| Compound | Case | Method | Remark | Activation barrier (from the adsorbed state) [eV] | Transition-state energy (relative to the separated reactants) [eV] |
|---|---|---|---|---|---|
| α-cristobalite SiO2(101) with 4.9 single Si-OH groups per nm² | reaction O-Sb(NMe2)2* + H2O → O-Sb(NMe2)(OH)* + HNMe2 (co-reactant's ligand exchange; following O-H* + Sb(NMe2)3 → O-Sb(NMe2)2* + HNMe2; the grafted Sb is bonded to one O of the surface), surface supercell of 1.63 nm² | rev-vdW-DF2//r2SCAN+rVV10 | r2SCAN+rVV10 missed its lab check on barriers; a higher saddle may lie on the way; the saddle covers only a later part of the step | 0.33 | -0.29 |
| (110) surface of germanium with every outermost atom terminated by a single hydrogen atom | etch step (*Ge)(*GeH)2Ge(OH) + H2O(g) + NH3(g) → (*GeH)2Ge(OH)2 + *GeH + NH3(g) (H2O breaking the Ge-Ge back bond, with NH3 as the proton's relay), in-plane cell area of 1.36 nm² | RPBE//r2SCAN+rVV10 | r2SCAN+rVV10 missed its lab check on barriers; a higher saddle may lie on the way; the saddle covers only a later part of the step | 2.09 | 1.75 |